First-principles data

amorphous GeSeS (atomic ratio Ge:Se:S = 26:41:33)
functional: r2SCAN with HSE06's shift
remark: a learned potential made the glass; this method failed a lab check: Tauc gap, between like materials
calculated optical band gap (Tauc): 1.92 eV

amorphous Ti–Al–O (29.9 at.% Ti, 4.1 at.% Al and 66 at.% O)
functional: r2SCAN with HSE06's shift
remark: a learned potential made the glass
calculated optical band gap (Tauc): 4.02 eV
RI at 633 nm: 2.346